MnFe4Pt3Pd4 [Pmmm]
functional: WC
remark: not the ground state
density of states within about 0.4 eV of the Fermi level: 0.924 states/eV per atom
spin polarisation near the Fermi level: -48.92 %
largest spin moment on one atom: 3.700 μB

IrGe4 [P3_121], +2% uniaxial strain along [11-20]
functional: hybrid DFT (HSE06)
density of states within about 0.4 eV of the Fermi level: 0.158 states/eV per atom
energy relative to the unstrained cell: 3.261 meV/atom
uniaxial stress, positive in tension: 3.109 GPa

Hf3Zr2VN6 [P3m1]
functional: DFT (r2SCAN)
density of states within about 0.4 eV of the Fermi level: 0.402 states/eV per atom

Fe2Co7Pt3 [Cm]
functional: DFT (PBEsol)
density of states within about 0.4 eV of the Fermi level: 1.038 states/eV per atom
spin polarisation near the Fermi level: -47.61 %
largest spin moment on one atom: 2.739 μB

Cd4Cu2S5O [C2/m], at 7.5 GPa
functional: v2-sregTM
density of states within about 0.4 eV of the Fermi level: 0.198 states/eV per atom

CoNiSi4 [Pmmn]
functional: WC
density of states within about 0.4 eV of the Fermi level: 0.194 states/eV per atom

Ta2IrAl3 [P63/mmc]
functional: hybrid DFT (HSE06)
density of states within about 0.4 eV of the Fermi level: 0.386 states/eV per atom

MnAl12 [Im-3], +1.5% biaxial strain in the (001) plane, other dimensions held
functional: hybrid DFT (HSE06)
density of states within about 0.4 eV of the Fermi level: 0.211 states/eV per atom

Rh6Zn3Al2Ga [Cmmm]
functional: GAM
density of states within about 0.4 eV of the Fermi level: 0.312 states/eV per atom

MgFe2Pd9 [I4/mmm], I4/mmm order with 67% unlike pairs
functional: DFT (PBEsol)
density of states within about 0.4 eV of the Fermi level: 0.901 states/eV per atom
spin polarisation near the Fermi level: -24.59 %
largest spin moment on one atom: 3.296 μB
energy relative to the P4/mmm order: 4.158 meV/atom

SrPdAl2 [P2_1/m]
functional: hybrid DFT (HSE06)
density of states within about 0.4 eV of the Fermi level: 0.390 states/eV per atom

Cd5S2Se2Te [P-1]
functional: DFT (PBEsol)
density of states within about 0.4 eV of the Fermi level: 0.185 states/eV per atom

NpAlGa [P6/mmm], +3.6% biaxial strain in the (0001) plane
functional: PBEsol+SOC
density of states within about 0.4 eV of the Fermi level: 1.354 states/eV per atom
largest spin moment on one atom: 3.314 μB
largest orbital moment on one atom, in size: 2.465 μB

La3Mg5ScGa6 [F222]
functional: DFT (PBEsol)
density of states within about 0.4 eV of the Fermi level: 0.565 states/eV per atom

Fe12Mn3Ni [Pm-3m]
functional: hybrid DFT (HSE06)
density of states within about 0.4 eV of the Fermi level: 0.405 states/eV per atom
spin polarisation near the Fermi level: -38.65 %
largest spin moment on one atom: 3.816 μB

Sr4MgZn3 [I4/mmm]
functional: DFT (r2SCAN)
density of states within about 0.4 eV of the Fermi level: 0.744 states/eV per atom
energy relative to the P4/mmm order: -4.604 meV/atom

CrPd6In [P4/mmm], +1.5% uniaxial strain along [100]
functional: DFT (PBEsol)
density of states within about 0.4 eV of the Fermi level: 0.913 states/eV per atom
largest spin moment on one atom: 2.773 μB
energy relative to the unstrained cell: 0.954 meV/atom
uniaxial stress, positive in tension: 1.456 GPa

Mn2Pt10AsP [I4/mmm], spins ferromagnetic
functional: hybrid DFT (HSE06)
density of states within about 0.4 eV of the Fermi level: 0.325 states/eV per atom
spin polarisation near the Fermi level: 9.91 %
largest spin moment on one atom: 4.470 μB

Zr7Ni6 [R-3m]
functional: DFT (r2SCAN)
density of states within about 0.4 eV of the Fermi level: 0.982 states/eV per atom

HfNb3Co8Cu4 [Pm-3m], on the lattice of HfNb3Co8Al4
functional: AM05
density of states within about 0.4 eV of the Fermi level: 0.900 states/eV per atom

Ru2In3Pb [Pmma]
functional: DFT (r2SCAN)
density of states within about 0.4 eV of the Fermi level: 0.549 states/eV per atom
energy relative to the Fmmm order: 4.176 meV/atom

Fe2CoMn3 [P2/m], at 8 GPa
functional: DFT (PBEsol)
density of states within about 0.4 eV of the Fermi level: 1.248 states/eV per atom
largest spin moment on one atom: 1.042 μB

Nb2Mo3Se10 [Cm], -3.6% biaxial strain in the (001) plane, other dimensions held
functional: GFN1-xTB (tight binding)
remark: doubtful: it relaxed to a cell whose proportions differ from the given one's by over 8%
density of states within about 0.4 eV of the Fermi level: 0.577 states/eV per atom
energy relative to the unstrained cell: 24.97 meV/atom
mean in-plane stress, positive in tension: -7.021 GPa

BaSrCa2Zn4Ge4 [C2/m], on the lattice of BaSrCa2Zn4Sn4
functional: BEEF-vdW
remark: doubtful
density of states within about 0.4 eV of the Fermi level: 0.204 states/eV per atom